At the HSE06 on r2SCAN geometries level, an O atom (bonded to 1 In and 2 Ga; to 2 In and 1 Ga without the defect; 2.70 Å from the defect) at interstitial H (charge -1; as a hydroxyl; nearest metals Zn at 2.4 Å, Ga at 2.4 Å, Ga at 2.8 Å, Ga at 3.4 Å and Ga at 3.6 Å) in amorphous InGaZnO4 quenched at 270 K/ps (remark: such values missed their lab check; a learned potential made the glass; metals trap two of the electrons, and in HSE06 such forms are almost never as stable as charge +1; includes a lasting rearrangement of the glass) shows a ¹⁷O quadrupole coupling constant (C_Q) of 5.52 MHz.